Simulation summary

With harmonic transition-state theory on RPBE//rev-vdW-DF2, we obtain for the elementary step AlH(CH3)* → Al(CH3)* + H* at the Al/Ru-terminated (110) surface of RuAl a log10 of the forward rate constant in s⁻¹ at 200 °C of 11.8, a log10 of the forward rate constant in s⁻¹ at 300 °C of 12.1 and a log10 of the forward rate constant in s⁻¹ at 400 °C of 12.3.

With LAK on r2SCAN geometries, we obtain for an H atom (neighbours Ga at 1.62 Å (which has 4 O), In at 2.17 Å (5 O); nearest O at 2.62 and 2.71 Å) at an O vacancy holding two H (charge 0; as two H on metals; the missing O was bonded to 3 In and 1 Ga; nearest metals Ga at 1.8 Å, In at 2.3 Å, In at 2.4 Å, In at 2.5 Å and In at 3.6 Å) in amorphous multicomponent oxide with In, Ga and Zn cations in a mole ratio of 10:1:1 (remark: such values missed their lab check, which had only other elements; a learned potential made the glass; includes a lasting rearrangement of the glass) a ²H quadrupole coupling constant C_Q of 0.073 MHz and an electric field gradient asymmetry parameter of 0.08.

Calculations on the cleavage of the Sn–O bond by H3PO4 in water for the Sn(OH)2F-OSn(OH)3 cluster model of SnO2 (with 3 extra explicit water molecules and 1 M etchant, route where the new group first attaches to the metal) with r2SCAN-D4/SMD//B3LYP-D4 (remark: this method missed its lab check; rough, as its top isn't a saddle; the metal has fewer neighbors than in many solids, so may react far more easily than its film; the metal may hold too few waters; ωB97M-V's barriers on metals are below measured ones; forms with a further bridge, which can be much lower, were left out) yield a ΔG‡ at 25 °C (maximum rise in G from the reactants or any prior minimum) of 61.3 kJ/mol and a per-bond log10 TST rate (rate in s⁻¹) for 1 M etchant at T = 25 °C of 2.1.

With PBEsol, we obtain for a (001) superlattice of perovskite SrTiO3 and SrHfO3 (2 and 2 cation planes in turn, stress-free, space group Pmc21, pseudocubic axes a ≤ b) (remark: not checked against measurements; the cell is polar, so this may be a frozen ferroelectric's response; omits the quantum motion that keeps real SrTiO3 non-polar) a polarization estimated from nominal ionic charges of 13.7 μC cm⁻².

Calculations on gaseous WCl2(NH2) (name: amidodichlorotungsten) with binary-encounter-Bethe (BEB) theory on G0W0 levels//ωB97X-D3(BJ) (remark: not checked against measurements) yield an electron-impact TICS at 50 eV of 15.2 Å², an electron-impact TICS at 70 eV of 15.7 Å², an electron-impact TICS at 100 eV of 15.0 Å², an electron-impact TICS at 200 eV of 11.6 Å², an electron-impact TICS at 500 eV of 6.73 Å² and an electron-impact TICS at 1000 eV of 4.05 Å².

Calculations on solid Co(C17H23)2 (C17H23 has SMILES CC(C)(C)c1c[c-](C(C)(C)C)c2ccccc12) (molecular crystal, space group P21/c, Z = 4 in the primitive cell) with r2SCAN-D4//rev-vdW-DF2 (remark: the same calculation in rev-vdW-DF2 missed its lab check on differences between like compounds) yield a ΔE_sub (static, no vibrations) of 138.0 kJ/mol, a latent heat of sublimation at 298 K, estimated by subtracting 2RT from the static energy of 133.0 kJ/mol and a D4 vdW part of the vibrationless sublimation energy of 102.4 kJ/mol.

With r2SCAN, we obtain for an O atom (bonded to 1 In and 2 Ga; 3.09 Å from the defect) at an O vacancy holding two H (charge 0; as two H on metals; the missing O was bonded to 3 Ga; nearest metals Ga at 1.9 Å, Ga at 1.9 Å, Ga at 2.1 Å, Ga at 3.1 Å and Ga at 3.6 Å) in amorphous oxide of In and Ga in the atomic ratio 1:5 (remark: not checked against measurements; a learned potential made the glass; with the core hole its sign may differ) an initial-state O 1s binding energy relative to the average for oxygen in the defect-free film of -0.37 eV and an O 1s binding energy shift in the initial-state approximation, relative to the same atom without the defect of 0.06 eV.

With r2SCAN, we obtain for an O atom (bonded to 1 In and 2 Ga; 3.45 Å from the defect) at an O vacancy holding one H (charge +1; as H on metal; the missing O was bonded to 1 In, 1 Ga and 1 Zn; nearest metals Zn at 2.0 Å, Ga at 2.0 Å, In at 2.9 Å, Ga at 3.1 Å and Ga at 3.2 Å) in amorphous multicomponent oxide with In, Ga and Zn cations in a mole ratio of 1:2:1 (remark: not checked against measurements; a learned potential made the glass; without the cell's charged background, about 0.2 eV higher per unit of positive charge; with the core hole its sign may differ) an initial-state O 1s binding energy relative to the average for oxygen in the defect-free film of -0.12 eV and an O 1s binding energy shift in the initial-state approximation, relative to the same atom without the defect of 0.04 eV.

With r2SCAN+rVV10, we obtain for the clean Mo(211) surface after uptake of 2.1 N atoms/nm² (in-plane supercell area: 0.97 nm2) (remark: its electronic state is in doubt; r2SCAN+rVV10's magnetism here may be an artefact) a number of back bonds broken in the simulation cell of 0.

With binary-encounter-Bethe (BEB) theory on G0W0 levels//ωB97X-D3(BJ), we obtain for gaseous SiF(NHMe) (name: fluoro(methylamido)silicon) (remark: not checked against measurements) an electron-impact TICS at 10 eV of 0.0616 Å², an electron-impact TICS at 12 eV of 0.583 Å², an electron-impact TICS at 15 eV of 1.42 Å², an electron-impact TICS at 20 eV of 3.40 Å², an electron-impact TICS at 30 eV of 6.41 Å² and an electron-impact TICS at 50 eV of 8.98 Å².

Calculations on the reaction SiI3CH2CHCH2* → SiI2CH2CHCH2* + I* on Ni/Si-terminated NiSi(010) (axes b < a < c) with rev-vdW-DF2 (remark: not checked against measurements) yield a surface reaction energy ΔE, each adsorbate in its own cell of -1.62 eV.

With r2SCAN on HSE06 geometries, we obtain for the Ga–W complex (Ga_Hf–W_Hf) in HfZrO4 (space group Pc, no. 7) (polar orthorhombic phase, Hf and Zr in alternate (001) planes, charge -1, spin 1, about C1 symmetry, nucleus: Zr with 7 O at 2.08 to 2.29 Å, 3.38 Å from the atom with the most spin) a Voronoi spin population of the atom of 0.009 electrons.

Calculations on the Be–Sn complex (Be_C–Sn_C) in cubic diamond (C) (charge -1, spin 1/2, about C3v symmetry, nucleus: Sn with 6 C at 1.93 to 2.46 Å and 1 Be at 1.96 Å, part of the defect, 1.96 Å from the atom with the most spin) with DD-PBE0 on HSE06 geometries (remark: the isotropic part lacks core polarization) yield a ¹¹⁹Sn isotropic hyperfine parameter of -6325 MHz and an A_dip(¹¹⁹Sn) (A∥ = A_iso + 2A_dip) of -362 MHz.

With r2SCAN+rVV10, we obtain for one H2O molecule in glassy CaMgSi2O6 (closest guest–host pair H···O at 1.24 Å, in one cell's bottleneck centred 1.51 Å from the nearest atom of the glass without the guest) (remark: not checked against measurements; a learned potential made the glass; bonds of the glass change; for the intact gas, which may also react with the glass; the gas reacts beyond the saddle; a lower path may be missing) a permeation activation energy EP (maximum along the most favorable pathway through the glass, measured from the free gas) of 0.69 eV, an activation energy for diffusion, from the most stable site to the top of the easiest path through the glass of 1.97 eV and a zero-point energy correction to the permeation barrier of 0.08 eV.

Calculations on Ru(CO)4* → Ru(CO)3* + CO* on Ru(0001) with 3.9 CO/nm² preadsorbed (periodic surface cell of 1.02 square nanometres) with r2SCAN+rVV10//rev-vdW-DF2 (remark: the same calculation in rev-vdW-DF2 missed its lab check on clean surfaces' barriers; the barrier may be far too high, as the top wasn't joined to the reactant; no saddle, as the path falls straight to the products) yield an energy of the highest point on the proposed path relative to the gas-phase reactant of -4.31 eV.

Calculations on a Cl atom (bonded to 2 Zr of the surface) of reacted SiMe3Cl (split into C3H9Si (on O) and Cl (on Zr)) on bare monoclinic ZrO2(001) (coverage 0.93 per nm²) with HSE06 ΔSCF on r2SCAN+rVV10 geometries (remark: its lab check passed, but had no case like this; the surface is metastable, as it has a lower form; other products may be lower) yield a Cl 2p3/2 BE (vs. E_vac of the adsorbate-free surface, one-point calibration to experiment) of 204.14 eV.

With HSE06, we obtain for an Al atom occupying a Si lattice site (Al_Si) in zircon (ZrSiO4) (charge +1, spin 1, about C2 symmetry, nucleus: O with 1 Si at 1.63 Å and 2 Zr at 2.13 to 2.32 Å, 2.79 Å from the atom with the most spin, mean of 2 alike) (remark: a lower, rearranged state exists) a ¹⁷O Fermi contact term of -2.94 MHz, a uniaxial hyperfine constant b of the oxygen-17 nucleus (A∥ = a + 2b) of -3.33 MHz, a ¹⁷O quadrupolar coupling constant CQ of 3.02 MHz, an asymmetry parameter η of 0.77, a Voronoi spin population of the atom of 0.036 electrons and an integrated s spin density inside the atomic PAW sphere of 0.001 electrons.

Calculations on the gas-phase protolysis RuH2F3 + H2 → RuH3F2 + HF with CCSD(T)//ωB97X-D3(BJ) (remark: the same calculation in ωB97M-V missed its lab check on transition metals' reaction enthalpies; a species has a lower, rearranged form; a species is a high-lying doublet, not what would really form) yield an enthalpy change of the reaction at 298 K of -149.6 kJ/mol.

With ωB97X-D3(BJ), we obtain for the gas-phase ligand exchange Co(tmeda)Cl2 + SiH2I2 → Co(tmeda)ClI + SiH2ClI (tmeda: tetramethylethylenediamine) a Co–Cl bond distance (reacting bond, first reactant) of 2.21 Å, a MBO of the reacting Co–Cl bond in reactant 1 of 0.85, a Hirshfeld partial charge on the Co atom of the first reactant of 0.26 e, a Si–I bond length (reacting bond, second reactant) of 2.41 Å, a Mayer bond index for the Si-I bond that reacts in the second reactant of 1.18 and a q(Si) (Hirshfeld, second reactant) of 0.24 e.

Calculations on Li diffusion by exchange with a vacancy in TaN (space group P-6m2, no. 187) (on the Ta sublattice, in a pair with one Ta vacancy) with r2SCAN (remark: this method missed its lab check; a structure wasn't relaxed in its final electronic state) yield an activation energy of diffusion at a fixed vacancy concentration of 2.01 eV.

With r2SCAN, we obtain for an H atom (of a hydroxyl; nearest O at 0.974 and 2.08 Å; its O has In at 2.17 Å (which has 6 O), In at 2.20 Å (6 O), In at 2.27 Å (6 O)) at an O vacancy holding two H (charge +2; as one H on metal and a hydroxyl; the missing O was bonded to 1 In and 2 Ga; nearest metals Ga at 2.0 Å, Ga at 2.1 Å, In at 2.4 Å, In at 3.0 Å and Ga at 3.7 Å) in amorphous In-Ga oxide (In:Ga = 2:1) (remark: such values missed their lab check, which had only other elements; a learned potential made the glass) a ²H quadrupole coupling constant C_Q of 0.271 MHz and an electric field gradient asymmetry parameter of 0.01.

With HSE06, we obtain for a Cr atom occupying a Ge lattice site (Cr_Ge) in rutile GeO2 (total magnetization (μB): 1 for q = +1, 2 for q = 0) (remark: such values missed their lab check) an E_rel (q = +1, from the q = 0 geometry) of 0.75 eV, a S (q = +1, from the q = 0 geometry) of 9.9, a 1D effective phonon energy ħΩ, charge +1, +1/0 CCD of 67 meV, an E_rel (q = 0, from the q = +1 geometry) of 0.79 eV, a S (q = 0, from the q = +1 geometry) of 10 and a 1D effective phonon energy ħΩ, charge 0, +1/0 CCD of 69 meV.

With PBEsol, we obtain for polar orthorhombic (Pca21) HfO2 with La on 6.25% of the cation sites and compensating vacancies on 1.56% of the O sites ((111) film at -2% biaxial strain, one quasi-random Hf30La2O63 cell, uniform polarization reversal with the polar and spacer layers swapping roles) (remark: not checked against measurements) a polarisation switching barrier of 60.5 meV per formula unit, an energy offset of the reversed-polarization state from the starting state, without dopant migration of 31.0 meV per formula unit and a spontaneous polarisation along c, taken as half the switched charge of 52.3 μC cm⁻².

Calculations on a (001)-oriented ferroelectric PbZr0.5Ti0.5O3 film (P4mm) sandwiched between short-circuited nickel-terminated NiAl(001) electrodes (16 cation planes thick, ending in (Zr,Ti)O2 below and PbO above, ordered alloy, CsCl-type NiAl strained to fit the film, abrupt single-domain model, at the top electrode) with r2SCAN+rVV10 (remark: this method missed its lab check; carriers spilled into the film in r2SCAN+rVV10, so barriers and fields reflect a pinned band edge, not the interface; includes any change in the interface's bonding) yield a ΔΦB for electrons (P away from electrode − P toward electrode) of 0.92 eV and a λ_eff of 0.057 Å.

Calculations on an O atom (bonded to 1 H at 1.03 Å and 2 Si at 1.72 to 1.74 Å; bonded to the added H; 3.4 Å into the amorphous SiO2 from the interface) at interstitial H (charge +1; 4.1 Å into the amorphous SiO2 from the interface) in a stack of amorphous SiO2 on amorphous InGaZnO4 with HSE06 (remark: one small model of the interface) yield a ground-state IAO charge of O of -0.77 e.

Calculations on Al:Hf0.25Zr0.75O2 in the antipolar Pbca phase, 12.5 cation% Al, with compensating V_O on 3.12% of O sites (unstressed, disorder represented by a single Zr21Hf7Al4O62 quasirandom cell) with PBEsol (remark: not checked against measurements) yield a min(apc, bpc, cpc) of 4.999 Å, an intermediate pseudo-cubic cell parameter of 5.040 Å and a longest edge of the pseudocubic cell of 5.162 Å.

Calculations on the dissociation of adsorbed H2O into adsorbed OH and H on the Rh(211) surface precovered with 1.7 MeCp ligands per nm² (periodic surface cell of 1.78 square nanometres) with harmonic transition-state theory on r2SCAN+rVV10//rev-vdW-DF2 (remark: the same calculation in rev-vdW-DF2 missed its lab check on clean surfaces' barriers; the layer has a lower arrangement that the search missed; counts from the reactant's rearranged layer; any barrier to entering the layer is left out; the slab's lower magnetic state isn't used) yield a log₁₀ of the reaction probability per gas-surface collision at 300 °C, without blocking by the layer of -1.5.

Calculations on a Mn atom occupying a Si lattice site (Mn_Si) in zircon-type HfSiO4 with r2SCAN with HSE06 band edges (remark: such peaks were too low in GaN; this method missed its lab check on levels) yield a luminescence band maximum for radiative capture of an electron by the defect with charge 0 of 2.44 eV.

Calculations on a Ga atom (bonded to 4 O and 1 H; to 5 O without the defect; 1.93 Å from the defect) at an O vacancy holding one H (charge -1; as H on metal; the missing O was bonded to 1 In and 2 Ga; nearest metals Ga at 1.8 Å, Ga at 2.0 Å, In at 2.5 Å, Zn at 3.3 Å and Ga at 3.4 Å) in amorphous multicomponent oxide with In, Ga and Zn cations in a mole ratio of 1:4:1 with r2SCAN (remark: such values missed their lab check; a learned potential made the glass; it may ionize in a larger cell; metals trap two of the electrons, and in HSE06 such forms are almost never as stable as charge +1; the sign means little, as η is near 1) yield a ⁷¹Ga C_Q of -19.1 MHz and an electric field gradient asymmetry parameter of 0.91.

With PBE0-D3(BJ)/SMD//B3LYP-D4, we obtain for the aqueous cleavage of the Ti-O bond of Ti(OH)3-OTi(OH)3 (a cluster model of TiO2) by HF (no further explicit waters, etchant at 1 mol/L, a path on which the metal first binds the new group) (remark: this method missed its lab check; the change with temperature is unreliable; the metal has fewer neighbors than in many solids, so may react far more easily than its film; the metal may hold too few waters; ωB97M-V's barriers on metals are below measured ones; forms with a further bridge, which can be much lower, were left out) a per-bond log10 TST rate (rate in s⁻¹) for 1 M etchant at T = 80 °C of 3.7.

With HSE06, we obtain for an Ag atom occupying a Mg lattice site (Ag_Mg) in rock-salt MgO (total magnetization (μB): 2 for q = +1, 1 for q = 0) (remark: such values missed their lab check) an E_rel (q = +1, from the q = 0 geometry) of 1.08 eV, a S (q = +1, from the q = 0 geometry) of 16, a 1D effective phonon energy ħΩ, charge +1, +1/0 CCD of 58 meV, an E_rel (q = 0, from the q = +1 geometry) of 1.19 eV, a S (q = 0, from the q = +1 geometry) of 17 and a 1D effective phonon energy ħΩ, charge 0, +1/0 CCD of 61 meV.

Calculations on the atomic O adsorbate on the Pt(111) slab (O coverage 4.2 atoms/nm² (2 per cell), most weakly bound adatom at its most stable site, the rest staying adsorbed) with rev-vdW-DF2 yield a magnitude of the largest host-atom displacement from all O in the simulation cell of 0.16 Å and a host-lattice strain energy per cell due to all O atoms of 0.35 eV.